First-principles data

PBEsol on HSE06 geometries run on Si(001) with an overlayer of SiO₂ (model 3), Si vacancy (charge -1; spin moment 1 μB; 4.8 Å into the Si from the interface; nearest its centre are Si at 0.8 Å, Si at 2.1 Å and Si at 2.1 Å) in a stack (remark: atoms' shifts narrowly missed their lab check; one small model of the interface; atoms move off their sites) finished: initial-state Si 2p core-level shift (CLS) in binding energy due to the defect for a single atom at 3.5 Å from its centre (higher in value of 2 inequivalent sites there) = -0.12 eV, initial-state Si 2p XPS shift produced by the defect at a single atomic site 3.6 Å from its center = -0.22 eV, initial-state ΔBE(Si 2p) due to the defect (single atom, lower ΔBE of 2 site types 3.7 Å from defect center) = -0.31 eV, initial-state Si 2p core-level shift (CLS) in binding energy due to the defect for a single atom at 3.7 Å from its centre (higher in value of 2 inequivalent sites there) = -0.23 eV, initial-state ΔBE(Si 2p) due to the defect (single atom, lower ΔBE of 2 site types 3.8 Å from defect center) = -0.41 eV, initial-state Si 2p core-level shift (CLS) in binding energy due to the defect for a single atom at 3.8 Å from its centre (higher in value of 2 inequivalent sites there) = -0.32 eV